First-principles data

## La4CoAg2 (C2/m, no. 12), at a pressure of 2 GPa
WC results
density of states within about 0.2 eV of the Fermi energy: 0.946 states/eV per atom

## ZrNbVN3 (Imm2, no. 44), (001)-plane biaxial strain: -2.4%
rSCAN results
density of states within about 0.2 eV of the Fermi energy: 0.396 states/eV per atom
spin polarisation near the Fermi level: 19.33 %
maximum site-projected spin moment: 1.637 Bohr magnetons